Relaxed structures from a DFT study of Cu on In's site at the P core of the perfect 60° dislocation in InP (F-43m)

They can include metastable forms and reference structures, such as a clean host or a free molecule. Learned potentials proposed many of the starting structures, and made any amorphous part.

The defect in the dipole's cell (CuIn287P288, charge -2, net moment 0.6 μB), relaxed in r2SCAN:
576
Lattice="19.6787 -20.5315 -0.9592 23.5939 20.5315 0.4259 0 0 16.707" pbc="T T T"
P 25.748 -0.465 -0.319
P 23.916 -3.842 -0.036
In 19.032 -2.97 -0.035
In 26.332 -2.986 -0.036
P 21.703 -7.253 0.139
In 24.112 -6.404 0.11
P 16.686 -3.875 0.066
P 31.571 -3.556 0.101
P 21.532 -17.531 0.196
In 23.991 -16.658 0.182
P 24.142 -14.087 0.223
In 26.592 -13.263 0.232
P 26.642 -10.67 0.205
In 21.777 -9.815 0.205
In 29.073 -9.788 0.236
P 29.085 -7.177 0.155
In 16.894 -6.42 0.214
In 31.515 -6.207 0.206
In 16.814 -16.686 0.254
P 16.954 -14.13 0.322
In 19.349 -13.242 0.253
P 19.376 -10.682 0.258
In 14.619 -9.864 0.38
P 14.543 -7.334 0.39
In 11.989 -3.069 0.427
In 34.205 -2.884 0.409
P 12.241 -10.725 0.518
In 9.786 -6.528 0.58
P 42.19 -0.463 0.565
In 37.491 0.432 0.596
P 7.396 -7.307 0.725
P 9.695 -4.014 0.66
P 35.021 -0.409 0.671
In 5.485 -2.892 0.826
P 38.009 2.956 0.755
In 33.442 4.054 0.933
In 35.853 7.289 0.875
P 6.382 -0.449 1.005
P 33.435 6.563 0.991
In 9.079 0.384 1.115
In 1.383 0.457 1.075
P 31.084 3.178 1.082
In 31.012 10.705 1.08
P 9.295 2.947 1.165
In 28.656 7.362 1.172
P 28.617 9.887 1.193
In 11.823 3.71 1.344
P 11.788 6.326 1.293
P 26.307 6.43 1.304
P 21.493 9.824 1.342
P 14.216 9.858 1.276
In 16.653 10.696 1.335
In 23.891 10.708 1.298
P 16.737 13.275 1.33
P 23.977 13.264 1.326
In 26.374 14.176 1.263
P 26.645 16.719 1.338
In 26.443 3.884 1.364
P 19.117 6.404 1.4
In 14.203 7.252 1.351
In 21.521 7.264 1.378
In 19.185 14.107 1.361
P 19.431 16.666 1.424
In 21.892 17.553 1.419
P 16.855 2.978 1.486
P 24.1 2.965 1.485
In 19.265 3.841 1.5
P 14.913 -0.514 1.631
P 29.308 -0.415 1.735
In 17.271 0.437 1.702
In 24.516 0.431 1.736
P 22.146 -0.455 1.761
In 22.648 -2.984 2.027
In 31.429 0.84 2.013
P 20.261 -3.843 2.07
P 27.665 -3.793 2.086
In 15.476 -3.006 2.133
In 30.118 -2.891 2.134
P 25.368 -7.24 2.21
In 20.479 -6.396 2.22
In 27.792 -6.369 2.228
P 17.948 -17.571 2.33
In 20.367 -16.661 2.285
P 20.528 -14.099 2.336
In 22.947 -13.231 2.31
P 22.989 -10.663 2.296
P 30.276 -10.698 2.343
In 18.186 -9.823 2.35
In 25.415 -9.817 2.286
P 18.099 -7.272 2.301
P 32.731 -7.144 2.319
In 15.806 -13.246 2.419
P 15.807 -10.706 2.456
In 13.34 -6.486 2.476
In 35.207 -6.373 2.456
P 13.188 -3.958 2.468
P 35.407 -3.798 2.502
In 11.031 -9.883 2.599
P 10.98 -7.366 2.643
In 37.926 -2.993 2.555
P 38.597 -0.487 2.673
In 41.051 0.425 2.653
In 6.285 -6.417 2.842
In 34.06 0.671 2.801
In 8.776 -3.13 2.874
In 36.949 3.91 2.857
P 37.013 6.439 2.946
P 6.381 -3.882 2.954
P 34.555 3.158 2.998
P 2.592 -0.43 3.123
In 5.124 0.429 3.083
In 32.251 7.378 3.091
P 5.522 2.987 3.215
In 29.913 4.047 3.179
P 29.861 6.559 3.247
P 32.208 9.893 3.152
In 8.022 3.784 3.259
P 8.118 6.378 3.287
In 27.446 10.738 3.296
P 27.485 13.275 3.35
P 9.603 -0.719 3.362
In 10.568 7.218 3.37
In 25.111 7.29 3.397
P 17.868 9.826 3.429
P 25.069 9.839 3.381
In 20.289 10.681 3.431
In 13.006 10.768 3.351
P 20.382 13.244 3.444
In 22.801 14.128 3.42
In 25.505 17.601 3.429
P 13.149 2.871 3.457
P 27.637 3.017 3.459
P 15.457 6.39 3.455
P 22.733 6.403 3.47
In 17.878 7.252 3.481
P 23.068 16.68 3.486
In 13.608 0.308 3.638
P 20.51 2.975 3.608
In 15.562 3.808 3.55
In 22.892 3.848 3.562
P 18.531 -0.444 3.83
In 20.909 0.434 3.821
In 28.066 0.502 3.783
P 25.74 -0.462 3.862
P 23.913 -3.839 4.14
In 19.034 -2.967 4.139
In 26.33 -2.984 4.14
P 16.689 -3.872 4.237
In 24.001 -16.675 4.35
P 21.701 -7.249 4.315
P 29.086 -7.177 4.335
In 24.11 -6.401 4.285
P 31.579 -3.556 4.279
P 21.541 -17.534 4.359
In 16.817 -16.688 4.426
P 24.146 -14.1 4.392
In 26.592 -13.266 4.413
In 19.349 -13.241 4.429
P 19.376 -10.681 4.434
P 26.643 -10.673 4.382
In 21.776 -9.812 4.381
In 29.074 -9.789 4.419
In 16.893 -6.416 4.386
In 31.517 -6.207 4.386
P 16.956 -14.133 4.494
In 14.615 -9.857 4.548
P 14.538 -7.325 4.549
P 11.475 -0.687 4.512
In 12.079 -3.139 4.619
In 34.212 -2.886 4.586
P 12.23 -10.705 4.667
P 42.208 -0.466 4.719
In 9.814 -6.621 4.78
P 35.032 -0.412 4.847
In 37.499 0.428 4.769
P 7.401 -7.33 4.912
P 9.798 -4.133 4.918
P 38.013 2.952 4.927
In 35.849 7.305 5.039
In 5.37 -2.923 5.073
In 33.441 4.06 5.106
In 1.409 0.454 5.209
P 33.434 6.57 5.161
P 6.08 -0.441 5.284
P 31.083 3.183 5.255
In 31.008 10.686 5.261
In 8.588 0.416 5.389
P 9.224 2.92 5.388
In 28.653 7.352 5.35
P 28.612 9.876 5.372
In 11.795 3.631 5.516
In 26.44 3.881 5.543
P 11.774 6.273 5.469
P 26.303 6.426 5.482
In 14.187 7.227 5.526
P 14.208 9.839 5.453
P 21.487 9.82 5.52
In 16.645 10.686 5.511
In 23.884 10.701 5.477
P 16.733 13.267 5.506
P 23.956 13.256 5.507
In 19.181 14.104 5.533
In 26.349 14.162 5.452
P 26.558 16.709 5.539
P 19.114 6.4 5.579
In 21.518 7.26 5.556
P 19.433 16.663 5.593
In 21.897 17.553 5.576
P 16.856 2.97 5.67
P 24.096 2.963 5.664
In 19.262 3.838 5.679
P 14.935 -0.531 5.811
P 29.303 -0.417 5.907
In 17.277 0.427 5.891
In 24.508 0.43 5.92
P 22.136 -0.454 5.951
P 20.26 -3.841 6.248
In 22.646 -2.983 6.206
In 31.431 0.834 6.156
P 27.661 -3.794 6.262
In 15.501 -3.005 6.324
In 30.115 -2.894 6.306
P 25.364 -7.241 6.385
In 20.477 -6.395 6.397
In 27.789 -6.37 6.404
P 17.95 -17.574 6.503
In 20.37 -16.668 6.455
P 20.527 -14.104 6.509
In 22.946 -13.236 6.48
P 22.986 -10.666 6.469
P 30.276 -10.719 6.519
In 18.185 -9.821 6.525
In 25.411 -9.818 6.462
P 18.095 -7.269 6.477
P 32.732 -7.155 6.496
In 15.808 -13.252 6.591
P 15.808 -10.713 6.618
In 35.206 -6.379 6.633
In 13.358 -6.52 6.664
P 13.235 -4.003 6.677
P 35.411 -3.804 6.68
In 37.931 -2.995 6.728
In 11.041 -9.927 6.783
P 11.006 -7.42 6.845
P 38.605 -0.489 6.847
In 41.062 0.421 6.813
In 6.281 -6.436 7.022
In 8.778 -3.172 7.042
In 34.056 0.67 6.97
In 36.949 3.906 7.025
P 6.377 -3.904 7.143
P 37.013 6.435 7.105
P 34.554 3.156 7.169
P 2.47 -0.426 7.334
In 32.249 7.364 7.268
P 32.21 9.877 7.331
In 4.937 0.466 7.37
P 5.485 2.998 7.414
In 29.912 4.039 7.357
P 29.858 6.551 7.425
P 9.533 -0.742 7.5
In 7.994 3.792 7.484
P 8.105 6.38 7.477
In 10.566 7.19 7.549
In 27.439 10.729 7.473
In 13.003 10.755 7.528
P 27.478 13.265 7.529
P 13.128 2.846 7.636
P 27.635 3.011 7.635
P 15.444 6.376 7.631
P 22.725 6.396 7.648
In 25.105 7.283 7.575
P 17.858 9.815 7.605
P 25.062 9.832 7.559
In 20.278 10.671 7.609
P 20.365 13.235 7.622
In 22.78 14.119 7.603
In 25.438 17.595 7.638
In 15.54 3.792 7.724
In 22.883 3.842 7.741
In 17.866 7.24 7.657
P 23.019 16.673 7.671
In 13.55 0.275 7.777
P 20.5 2.971 7.789
P 25.745 -0.465 8.038
P 18.501 -0.447 8.037
In 20.885 0.429 8.011
In 28.072 0.498 7.961
P 23.911 -3.842 8.318
In 19.042 -2.966 8.324
In 26.328 -2.987 8.318
P 16.7 -3.87 8.433
P 21.522 -17.53 8.544
In 23.98 -16.655 8.549
P 21.698 -7.253 8.492
P 29.084 -7.183 8.508
In 24.108 -6.404 8.462
P 31.573 -3.56 8.453
In 16.818 -16.69 8.603
P 24.136 -14.085 8.572
In 26.586 -13.261 8.604
In 19.349 -13.245 8.605
P 19.371 -10.683 8.611
P 26.638 -10.67 8.559
In 21.773 -9.817 8.557
In 29.072 -9.796 8.592
In 16.899 -6.415 8.571
In 31.515 -6.211 8.559
P 16.952 -14.132 8.673
In 14.629 -9.892 8.724
P 14.562 -7.366 8.724
P 11.409 -0.678 8.672
P 12.25 -10.754 8.839
In 12.05 -3.13 8.763
In 34.209 -2.884 8.76
P 42.161 -0.467 8.911
In 37.503 0.431 8.942
In 9.811 -6.645 8.952
P 35.03 -0.41 9.019
P 7.398 -7.348 9.088
P 9.791 -4.16 9.09
P 38.011 2.958 9.103
In 35.858 7.265 9.213
In 5.348 -2.927 9.251
In 33.441 4.047 9.281
P 33.435 6.554 9.337
In 1.339 0.466 9.43
P 31.085 3.168 9.431
In 31.006 10.669 9.438
P 6.024 -0.447 9.472
In 28.65 7.345 9.526
P 28.608 9.868 9.548
In 8.565 0.343 9.58
P 9.193 2.87 9.581
P 14.203 9.824 9.631
In 26.337 14.155 9.629
In 11.749 3.585 9.689
In 26.438 3.874 9.718
P 11.764 6.242 9.653
P 26.299 6.419 9.658
In 14.171 7.208 9.703
In 21.504 7.248 9.733
P 21.476 9.809 9.697
In 16.638 10.675 9.69
In 23.873 10.694 9.653
P 23.945 13.248 9.684
P 16.726 13.258 9.684
In 19.173 14.096 9.715
P 26.538 16.7 9.716
P 24.094 2.958 9.839
P 19.099 6.384 9.756
P 19.417 16.657 9.776
In 21.874 17.547 9.772
P 16.823 2.954 9.851
In 19.237 3.819 9.858
P 14.806 -0.534 10.062
P 22.137 -0.461 10.123
P 29.31 -0.42 10.085
In 17.186 0.405 10.084
In 24.507 0.424 10.093
P 20.258 -3.845 10.434
P 27.664 -3.797 10.437
In 22.645 -2.989 10.386
In 31.435 0.829 10.355
In 15.498 -2.992 10.507
In 30.118 -2.896 10.484
In 20.366 -16.668 10.646
P 22.986 -10.665 10.648
In 25.41 -9.817 10.64
P 25.365 -7.241 10.562
In 20.476 -6.399 10.577
In 27.79 -6.372 10.578
P 17.945 -17.573 10.685
P 20.525 -14.104 10.69
In 22.945 -13.235 10.667
P 30.273 -10.718 10.692
In 18.182 -9.823 10.706
P 18.094 -7.271 10.662
P 32.729 -7.155 10.671
In 15.806 -13.251 10.775
P 15.803 -10.71 10.816
In 13.365 -6.569 10.821
In 35.203 -6.38 10.81
P 13.252 -4.052 10.782
In 11.05 -9.986 10.944
P 35.405 -3.803 10.856
In 37.924 -2.995 10.912
P 11.023 -7.489 10.987
P 38.594 -0.488 11.029
In 41.048 0.423 11.016
In 34.066 0.668 11.15
In 6.268 -6.453 11.193
In 8.721 -3.192 11.178
In 36.951 3.906 11.209
P 6.331 -3.931 11.317
P 34.555 3.156 11.35
P 37.011 6.436 11.299
In 32.246 7.346 11.443
P 2.456 -0.428 11.514
In 29.91 4.029 11.529
P 32.208 9.856 11.505
In 4.931 0.468 11.586
P 5.477 3.003 11.586
P 8.101 6.365 11.65
P 29.854 6.539 11.599
In 27.43 10.719 11.647
In 8.002 3.756 11.706
In 10.551 7.189 11.72
In 25.101 7.277 11.749
P 25.054 9.825 11.733
In 13 10.754 11.703
P 27.466 13.252 11.702
P 9.23 -0.758 11.804
P 27.633 3.006 11.811
P 15.429 6.356 11.811
P 22.722 6.391 11.822
In 17.854 7.227 11.835
P 17.853 9.804 11.784
In 20.273 10.665 11.787
P 20.363 13.23 11.801
In 22.779 14.116 11.783
In 25.437 17.596 11.825
P 13.067 2.84 11.855
In 15.508 3.77 11.91
In 22.882 3.836 11.915
P 23.018 16.669 11.854
P 20.499 2.965 11.96
In 13.509 0.311 12.124
In 28.067 0.493 12.134
P 18.499 -0.454 12.192
P 25.742 -0.47 12.211
In 20.884 0.423 12.177
P 23.914 -3.845 12.495
In 19.029 -2.971 12.506
In 26.331 -2.99 12.493
In 24.11 -6.406 12.639
P 16.68 -3.869 12.618
P 31.579 -3.558 12.631
P 21.527 -17.535 12.729
In 23.989 -16.666 12.726
P 26.64 -10.669 12.736
In 21.775 -9.817 12.736
P 21.701 -7.254 12.67
P 29.086 -7.178 12.684
In 31.517 -6.209 12.736
In 16.816 -16.69 12.785
P 24.143 -14.091 12.754
In 26.593 -13.261 12.772
In 19.348 -13.245 12.784
P 19.374 -10.685 12.789
In 29.073 -9.79 12.764
In 16.887 -6.416 12.75
P 11.211 -0.922 12.769
P 16.953 -14.134 12.854
In 14.614 -9.866 12.916
P 14.537 -7.334 12.931
In 12.041 -3.359 12.872
In 34.213 -2.887 12.939
P 12.234 -10.727 13.047
In 9.81 -6.798 13.095
P 9.775 -4.334 13.132
P 42.177 -0.466 13.1
In 37.499 0.429 13.127
P 35.03 -0.412 13.202
P 7.377 -7.391 13.253
P 38.009 2.954 13.286
In 5.365 -2.827 13.405
In 35.853 7.286 13.406
In 33.442 4.053 13.462
P 33.434 6.561 13.52
P 6.165 -0.393 13.603
Cu 8.343 0.442 13.575
In 1.369 0.455 13.631
P 31.081 3.18 13.611
In 30.989 10.633 13.611
P 9.128 2.663 13.726
In 28.643 7.329 13.702
P 28.593 9.849 13.722
P 11.749 6.245 13.824
P 26.293 6.413 13.834
P 14.201 9.825 13.805
In 23.882 10.701 13.83
In 26.352 14.174 13.802
In 11.607 3.588 13.869
In 26.436 3.87 13.895
P 19.108 6.391 13.93
In 14.162 7.206 13.88
In 21.513 7.255 13.908
P 21.485 9.815 13.873
In 16.636 10.677 13.865
P 16.727 13.26 13.861
P 23.96 13.256 13.861
In 19.174 14.099 13.893
P 26.572 16.718 13.892
P 16.842 2.96 14.018
P 24.093 2.955 14.015
In 19.253 3.828 14.029
P 19.42 16.659 13.957
In 21.881 17.55 13.956
P 14.848 -0.52 14.244
In 17.229 0.414 14.244
P 22.141 -0.462 14.292
P 29.303 -0.42 14.26
In 24.511 0.423 14.268
In 31.429 0.832 14.509
P 20.262 -3.848 14.605
P 27.664 -3.795 14.615
In 22.648 -2.989 14.56
P 25.366 -7.24 14.739
In 15.455 -3.008 14.684
In 30.117 -2.895 14.659
P 10.031 -0.756 14.687
In 20.367 -16.665 14.821
In 22.947 -13.234 14.84
P 22.988 -10.664 14.825
In 25.413 -9.817 14.816
P 18.096 -7.274 14.833
P 32.731 -7.149 14.849
In 20.478 -6.401 14.752
In 27.791 -6.371 14.755
P 17.946 -17.572 14.865
P 20.527 -14.101 14.867
P 30.275 -10.704 14.869
In 18.184 -9.824 14.881
In 15.805 -13.249 14.952
P 15.805 -10.709 14.99
In 13.337 -6.503 15.032
In 35.206 -6.377 14.986
P 13.174 -3.975 15.039
P 35.407 -3.802 15.037
In 8.889 -3.113 15.138
In 37.925 -2.993 15.09
In 11.039 -9.928 15.159
P 10.993 -7.419 15.222
P 38.595 -0.487 15.211
In 41.049 0.425 15.193
In 6.306 -6.395 15.345
In 34.053 0.669 15.325
P 6.471 -3.861 15.408
In 36.947 3.907 15.388
P 34.553 3.156 15.528
P 37.011 6.437 15.479
In 32.249 7.362 15.626
P 2.532 -0.43 15.707
In 5.054 0.446 15.688
In 8.015 3.758 15.734
In 29.912 4.039 15.713
P 32.208 9.874 15.689
P 5.496 2.998 15.774
P 8.11 6.366 15.824
P 29.858 6.55 15.779
In 27.449 10.743 15.822
In 10.555 7.21 15.884
In 25.11 7.29 15.927
P 25.072 9.84 15.91
In 13.004 10.762 15.876
P 27.505 13.281 15.868
P 13.124 2.926 15.977
P 27.635 3.012 15.989
P 15.453 6.397 15.983
P 22.731 6.401 15.999
In 17.877 7.252 16.009
P 17.866 9.825 15.958
In 20.286 10.678 15.962
P 20.375 13.241 15.976
In 22.793 14.124 15.958
P 23.043 16.677 16.032
In 25.468 17.603 15.998
P 20.507 2.973 16.136
In 15.556 3.82 16.072
In 22.89 3.846 16.091
In 13.575 0.409 16.261
In 20.903 0.431 16.347
In 28.075 0.5 16.314
P 18.523 -0.449 16.358
P 11.235 -0.655 16.54
